Computed values

| formula | system | method | remark | result |
|---|---|---|---|---|
| an O vacancy with added N near the interface of amorphous SiO2 on amorphous InGaZnO4 | 2.2 Å into the amorphous InGaZnO4 from interface 2 | HSE | one site in one model; a metastable level; includes a wider rearrangement of the stack; an unsure charge correction; this method missed its lab check | E_t − E_v (+1/0), a-InGaZnO₄ 1.43 eV |
| N replacing O, plus added F, near the interface of an amorphous Al₂O₃ layer on amorphous InGaZnO₄ | in the amorphous InGaZnO₄, 2.5 Å away from interface 1 | TASK | one site in one model; a metastable level in HSE06; includes a wider rearrangement of the stack; an unsure charge correction; the same calculation in HSE06 missed its lab check | E_t − E_v (+4/+3), a-InGaZnO₄ 1.39 eV; E_t − E_v (-1/-2), a-InGaZnO₄ 1.10 eV |